## PbMn2F6 [P-31m], on the lattice of PbCo2F6
WC results
highest spin moment of any atom: 4.554 μB

## K2UBr6 [#225]
r2SCAN meta-GGA results
highest spin moment of any atom: 1.942 μB